Simulation summary

When AlB2-type tantalum diboride (under +3.6% shear between [1-100] and [0001]) is calculated with DFT-PBEsol, the lowest optical phonon at the zone centre (negative if imaginary) is 395.6 cm⁻¹, the electron-phonon coupling constant λ is 0.895 and the electrons' mean free path at 300 K is 6.439 nm. We ran optB88-vdW on 2H-silver gallate (P63/mmc) and found that its electron effective mass is 0.34 m_e.